Computed values

W2ReMoSn2 in No. 63 / HSE06 (remark: doubtful: it includes the strain energy of another functional's geometry) / ΔHf 0.05 eV atom⁻¹
Sc2SbTe in No. 166 / r²SCAN / ΔHf -1.25 eV atom⁻¹
ZrTaSe2Te2 in No. 164 / r²SCAN (remark: doubtful: it includes the strain energy of another functional's geometry) / ΔHf -0.98 eV atom⁻¹
Mn12Ge2SnSi in No. 202 / SevenNet-0 (machine-learned potential) / ΔHf -0.07 eV atom⁻¹
In2ZrSe3 in No. 11 / r²SCAN+rVV10 / ΔHf -0.96 eV atom⁻¹
Ni3ZnAl2 in P4/mmm / r²SCAN-L (remark: doubtful: it includes the strain energy of another functional's geometry) / ΔHf -0.53 eV atom⁻¹
La3Cu in No. 44 / PBEsol / ΔHf -0.01 eV atom⁻¹
TaNi2P2 in P-3m1 / HSE06 (remark: doubtful: it includes the strain energy of another functional's geometry) / ΔHf -0.71 eV atom⁻¹
U4Sb4BiAs3 in I-42m / PET-OMat-S (machine-learned potential) / ΔHf -0.28 eV atom⁻¹
Ca2MgCu4 in No. 140 / WC (remark: doubtful: it includes the strain energy of another functional's geometry) / ΔHf -0.02 eV atom⁻¹
Ta3NbS8 in Immm / r²SCAN / ΔHf -1.08 eV atom⁻¹
Zn4SSeTe2 in No. 121 / r²SCAN / ΔHf -0.70 eV atom⁻¹
VCu7Ru in No. 44 / HSE06 (remark: doubtful: it includes the strain energy of another functional's geometry) / ΔHf 0.12 eV atom⁻¹
AgAu3C4N4S4 in No. 1 / AM05 (remark: doubtful: it includes the strain energy of another functional's geometry) / ΔHf 0.38 eV atom⁻¹
CdHg4S5 in No. 82 / r²SCAN+D3(BJ) (remark: doubtful: it includes the strain energy of another functional's geometry) / ΔHf -0.35 eV atom⁻¹
ZrNb2Ti3Ge2Si in Amm2 / r²SCAN / ΔHf -0.74 eV atom⁻¹
Y4ZnAl in No. 123 / PBEsol / ΔHf -0.25 eV atom⁻¹
AuCuF6 in No. 14 / HSE06 (remark: doubtful: it includes the strain energy of another functional's geometry) / ΔHf -1.07 eV atom⁻¹
MgHgPb2S2Se2 in No. 10 / HSE06 / ΔHf -0.62 eV atom⁻¹
IrPtSi in F-43m / HSE06 (remark: doubtful: it includes the strain energy of another functional's geometry) / ΔHf -0.83 eV atom⁻¹
Au4Si in C2221 / r²SCAN / ΔHf -0.02 eV atom⁻¹
ScInLa2Se6 in No. 6 / rev-vdW-DF2 (remark: doubtful: it includes the strain energy of another functional's geometry) / ΔHf -1.50 eV atom⁻¹
Cs2AgCuBrCl5 in No. 42 / r²SCAN / ΔHf -1.34 eV atom⁻¹
Sc3Pt4In in No. 166 / PBEsol / ΔHf -1.08 eV atom⁻¹